DFT results

formula & case & method & remark & ionic polarization P$_{ion}$ (nominal charges) [μC/cm²] \\
\hline
rutile TiO2 with 1 Be for Ti and 2 interstitial H in 8 formula units & lowest arrangement found, stress-free, space group P1, the ideal rutile cell's axes a ≤ b & LDA & not checked against measurements; the rutile cell is partly reconstructed; the cell is polar, so this may be a frozen ferroelectric's response; undoped rutile TiO2 comes out much too soft; includes local shifts around the defects & 16.9 \\
perovskite SrTiO3 with 1 La for Sr and 1 Al for Ti in 4 formula units & lowest arrangement found, (110) film at +2% biaxial strain, space group P1, pseudocubic axes a ≤ b & r²SCAN+rVV10 & not checked against measurements; functionals disagree on how polar it is; for one orientation of the dopants; the cell is polar, so this may be a frozen ferroelectric's response; omits the quantum motion that keeps real SrTiO3 non-polar; includes local shifts around the defects & 5.7 \\
Ga/W co-substituted rutile TiO$_2$ (2 Ga and 1 W per 8 f.u., each replacing one Ti) & lowest-energy configuration found, zero stress, space group C2/m, axes of the ideal rutile cell with a ≤ b & LDA & not checked against measurements; functionals disagree on whether it's polar; its symmetry isn't settled; undoped rutile TiO2 comes out much too soft; includes local shifts around the defects & 0.0 \\
BaTiO$_3$ perovskite containing 1 titanium vacancy and 2 oxygen vacancies per 8 formula units & stress-free monoclinic Cm phase, most stable ordering found, pseudocubic frame with a ≤ b ≤ c & r²SCAN+rVV10 & not checked against measurements; the cell is polar, so this may be a frozen ferroelectric's response; includes local shifts around the defects & 14.1 \\
perovskite (SrTiO$_3$)_8 containing 1 substitutional Zn at Sr positions & stress-free, space group Amm2, pseudocubic axes a ≤ b ≤ c & LDA & not checked against measurements; the cell is polar, so this may be a frozen ferroelectric's response; omits the quantum motion that keeps real SrTiO3 non-polar; includes local shifts around the defects & 27.6 \\
superlattice of alternating rutile TiO$_2$ and ZrO$_2$ layers in the (110) orientation & 1 and 1 cation planes in turn, stress-free, space group Pc, the ideal rutile cell's axes a ≤ b & PBEsol & not checked against measurements; the cell is polar, so this may be a frozen ferroelectric's response; undoped rutile TiO2 comes out much too soft & 19.1 \\
perovskite (SrTiO$_3$)_4 containing 1 substitutional Hf at Ti positions & (110) epilayer with -2% biaxial strain, sp. gr. P1, pseudocubic a ≤ b & LDA & not checked against measurements; for one orientation of the dopants; the cell is polar, so this may be a frozen ferroelectric's response; omits the quantum motion that keeps real SrTiO3 non-polar; includes local shifts around the defects & 6.0 \\
perovskite (SrTiO$_3$)_8 containing 4 substitutional Ba at Sr positions & one quasi-random cell, (111) film at +2% biaxial strain, space group Cc, pseudocubic axes a ≤ b ≤ c & r²SCAN+rVV10 & not checked against measurements; for one orientation of the dopants; the cell is polar, so this may be a frozen ferroelectric's response; omits the quantum motion that keeps real SrTiO3 non-polar; includes local shifts around the defects & 26.0 \\
rutile TiO$_2$ with 2 Al_Ti and 1 V_O per 16-f.u. cell & lowest arrangement found, (110) film at -1% biaxial strain, space group Fmm2, the ideal rutile cell's axes a ≤ b & PBEsol & not checked against measurements; the rutile cell can't hold a distortion that may lower it; functionals disagree on how polar it is; for one orientation of the dopants; the cell is polar, so this may be a frozen ferroelectric's response; undoped rutile TiO2 comes out much too soft; includes local shifts around the defects & 3.0 \\
rutile TiO$_2$ with 2 Al_Ti and 1 V_O per 16-f.u. cell & lowest-energy configuration found, (101) film strained 50% of the way to the SnO$_2$ lattice, space group P1, ideal rutile axes & r²SCAN+rVV10 & not checked against measurements; the rutile cell can't hold a distortion that may lower it; for one orientation of the dopants; the cell is polar, so this may be a frozen ferroelectric's response; undoped rutile TiO2 comes out much too soft; includes local shifts around the defects & 8.6 \\
rutile-phase TiO$_2$ with 1 substitutional Ge on the Ti sublattice per 8-formula-unit supercell & (101) film coherently strained to SnO$_2$, space group P1, axes of the ideal rutile cell & PBEsol & not checked against measurements; the cell is polar, so this may be a frozen ferroelectric's response; undoped rutile TiO2 comes out much too soft; includes local shifts around the defects & 23.6 \\
perovskite-type SrTiO$_3$ & (110) film at +1% biaxial strain, space group Cc, pseudocubic axes a ≤ b & r²SCAN+rVV10 & not checked against measurements; the cell is polar, so this may be a frozen ferroelectric's response; its symmetry isn't settled; omits the quantum motion that keeps real SrTiO3 non-polar & 14.6 \\
rutile TiO2 with 2 Sc for Ti and 1 O vacancy in 8 formula units & lowest arrangement found, (110) film clamped to the lattice of SnO2, space group Cm, the ideal rutile cell's axes a ≤ b & PBEsol & not checked against measurements; for one orientation of the dopants; the cell is polar, so this may be a frozen ferroelectric's response; undoped rutile TiO2 comes out much too soft; includes local shifts around the defects & 2.1 \\
Ruddlesden-Popper phase Ca$_3$Ti$_2$O$_7$ & (001) film at +2% biaxial strain, space group Cmc21, the ideal Ruddlesden-Popper cell's axes a ≤ b & PBEsol & not checked against measurements; the cell is polar, so this may be a frozen ferroelectric's response & 24.1 \\
superlattice of alternating rutile TiO$_2$ and SnO$_2$ layers in the (100) orientation & alternating 2 and 2 cation planes, zero stress, space group Pc, ideal rutile axes & PBEsol & not checked against measurements; the cell is polar, so this may be a frozen ferroelectric's response; undoped rutile TiO2 comes out much too soft & 16.6 \\
TiO$_2$ (anatase, 8 f.u.) with Ti partially replaced by 1 La and 1 V & energetically most favorable arrangement found, no external stress, Cm space group, axes of the anatase parent cell with a ≤ b & LDA & not checked against measurements; functionals give different space groups; the cell is polar, so this may be a frozen ferroelectric's response; includes local shifts around the defects & 8.3 \\
SrTiO$_3$–LaAlO$_3$ perovskite superlattice with (111) orientation & 2 and 2 cation planes in turn, stress-free, space group R3, pseudocubic axes a ≤ b ≤ c & r²SCAN+rVV10 & not checked against measurements; functionals give different space groups; the cell is polar, so this may be a frozen ferroelectric's response; omits the quantum motion that keeps real SrTiO3 non-polar & 3.9 \\
rutile TiO$_2$ with 2 Al_Ti and 1 V_O per 8-f.u. cell & coherent epitaxial (100) film on RuO$_2$, most stable of the arrangements tested, P1 structure, in the ideal rutile frame & PBEsol & not checked against measurements; functionals give different space groups; the cell is polar, so this may be a frozen ferroelectric's response; undoped rutile TiO2 comes out much too soft; includes local shifts around the defects & 19.0 \\
perovskite (SrTiO$_3$)_8 containing 4 substitutional Ca at Sr positions & one quasi-random cell, (001) film clamped to the lattice of LaNiO3, space group Pm, pseudocubic axes a ≤ b & LDA & not checked against measurements; the perovskite cell's tilts and polarity may come from its cation order; for one orientation of the dopants; the cell is polar, so this may be a frozen ferroelectric's response; omits the quantum motion that keeps real SrTiO3 non-polar; includes local shifts around the defects & 19.3 \\
rutile-phase TiO$_2$ with 1 substitutional Si on the Ti sublattice per 8-formula-unit supercell & (110)-oriented film, pseudomorphic on RuO$_2$, P1 symmetry, axes of the ideal rutile cell with a ≤ b & r²SCAN+rVV10 & not checked against measurements; for one orientation of the dopants; the cell is polar, so this may be a frozen ferroelectric's response; undoped rutile TiO2 comes out much too soft; includes local shifts around the defects & 12.6 \\
TiO$_2$ in the rutile structure with Al on 1 of the Ti sites and F on 1 of the O sites in 8 formula units & pseudomorphic (110) film on IrO$_2$, lowest-energy arrangement identified, monoclinic Cm, parent rutile axes, a ≤ b & r²SCAN+rVV10 & not checked against measurements; the cell is polar, so this may be a frozen ferroelectric's response; undoped rutile TiO2 comes out much too soft; includes local shifts around the defects & 35.2 \\
perovskite SrTiO3 with 4 Ba for Sr in 8 formula units & one quasi-random cell, (001) film clamped to the lattice of LaNiO3, space group P42mc, pseudocubic axes a ≤ b & r²SCAN+rVV10 & not checked against measurements; functionals give different forms of the perovskite cell; for one orientation of the dopants; the cell is polar, so this may be a frozen ferroelectric's response; omits the quantum motion that keeps real SrTiO3 non-polar; includes local shifts around the defects & 42.2 \\
perovskite BaTiO3 & (001) film at 0% biaxial strain, space group R3m, pseudocubic axes a ≤ b & LDA & not checked against measurements; the cell is polar, so this may be a frozen ferroelectric's response & 17.6 \\
TiO$_2$ with a rutile-type crystal structure & (110) film strained 50% of the way to the lattice of IrO2, space group Cmm2, the ideal rutile cell's axes a ≤ b & PBEsol & not checked against measurements; the cell is polar, so this may be a frozen ferroelectric's response; undoped rutile TiO2 comes out much too soft & 29.2 \\